W3VS4Te4 [P3m1], Se substituting for Te (site 2 of 4), 1 in 16 | MGGAC | density of states within about 0.4 eV of the Fermi level: 0.135 states/eV per atom | spin polarisation near the Fermi level: -30.80 % | net spin moment of the cell: 3.816 μB | largest spin moment on one atom: 1.091 μB
TiPtAuCu [I-4m2] | DFT (PBEsol) | density of states within about 0.4 eV of the Fermi level: 0.781 states/eV per atom